DFT results

With Boltzmann transport with scattering in proportion to the density of states (r2SCAN's bands fitted to HSE06's, with spin-orbit coupling), we obtain for Ba4VN4 (P-1) (temperature: 600, bands: hse06) a Seebeck coefficient α (no doping, 600 K, 1/τ ∝ DOS) of -91 μV/K.
With Boltzmann transport with scattering in proportion to the density of states (r2SCAN's bands fitted to HSE06's, with spin-orbit coupling), we obtain for Bi2Te2Se (R-3m) (temperature: 600, bands: hse06) a Seebeck coefficient α (no doping, 600 K, 1/τ ∝ DOS) of 27 μV/K.
Calculations on Bi4Te3Se3 (R3m) (temperature: 600, bands: hse06) with Boltzmann transport with scattering in proportion to the density of states (r2SCAN's bands fitted to HSE06's, with spin-orbit coupling) yield a Seebeck coefficient α (no doping, 600 K, 1/τ ∝ DOS) of -136 μV/K.
With Boltzmann transport with scattering in proportion to the density of states (r2SCAN's bands fitted to HSE06's, with spin-orbit coupling), we obtain for CuGePS (R3m) (temperature: 600, bands: hse06) a Seebeck coefficient α (no doping, 600 K, 1/τ ∝ DOS) of -313 μV/K.
Calculations on BaGa2As2 (P2/m) (temperature: 600) with scattering in proportion to the density of states in r2SCAN with spin-orbit coupling yield a Seebeck coefficient α (no doping, 600 K, 1/τ ∝ DOS) of -16 μV/K.
Calculations on HgAs2 (P63/mmc) with Boltzmann transport with scattering in proportion to the density of states (r2SCAN's bands fitted to HSE06's, with spin-orbit coupling) yield a Seebeck coefficient α (no doping, 600 K, 1/τ ∝ DOS) of 21 μV/K, a S (n-type, 10²¹ cm⁻³, 600 K, 1/τ ∝ DOS) of -21 μV/K and a Seebeck coefficient at 600 K and a hole concentration of 10²¹ cm⁻³ with a scattering rate proportional to the density of states of 1 μV/K.
Calculations on CaBi2Te4 (R-3m) (temperature: 600, bands: hse06) with Boltzmann transport with scattering in proportion to the density of states (r2SCAN's bands fitted to HSE06's, with spin-orbit coupling) yield a Seebeck coefficient α (no doping, 600 K, 1/τ ∝ DOS) of -127 μV/K.
Calculations on Pb2Sb2Te4S (P-3m1) (temperature: 600, bands: hse06) with Boltzmann transport with scattering in proportion to the density of states (r2SCAN's bands fitted to HSE06's, without spin-orbit coupling) yield a Seebeck coefficient α (no doping, 600 K, 1/τ ∝ DOS) of 261 μV/K.